[DFT (r2SCAN)] Mg4AuGa3 [P4/mmm]: colour parameter L* = 95, redness (a*) = -4, CIELAB b* = 20, CIE 1976 a,b chroma = 20